Calculated properties

Calculations on Bi4O4TeS (space group Cmmm) with DFT-PBEsol yield a mixing energy relative to Bi2O2S and Bi2O2Te in the Pnnm structure of 21.06 meV/atom.